Computed values

[r2SCAN+rVV10, against HSE06's band edges] LiMg2InTe4 (Pmn21), Sb on Te's site: acceptor ionization energy = 1.35 eV, acceptor PL peak energy = 0.93 eV, defect capture barrier E_b (classical) = 0.61 eV
[r2SCAN, against HSE06's band edges] K4BeP2 (R-3m), Si on P's site: acceptor ionization energy = 1.71 eV
[r2SCAN, against HSE06's band edges] Mg3CdO4 (I4/mmm), Cu on Mg's site: acceptor ionization energy = 1.96 eV, Cu defect level depth (deepest level) = 0.84 eV
[a hydrogen-like model (on r2SCAN+rVV10's band mass)] HgBe2Te3 (#31), As_Te (remark: a hydrogen-like estimate): acceptor ionization energy = 0.04 eV, deepest defect transition level, from the nearer of the VBM and CBM = 0.04 eV
[r2SCAN+rVV10, against HSE06's band edges] InOBr (Pmmn), Mg on In's site: acceptor ionization energy = 1.31 eV, deepest defect transition level, from the nearer of the VBM and CBM = 1.31 eV
[a hydrogen-like model (on r2SCAN's band mass)] YCu2ScTe2Se2 (#156), v_Cu (remark: a hydrogen-like estimate): acceptor ionization energy = 0.01 eV, deepest defect transition level, from the nearer of the VBM and CBM = 0.01 eV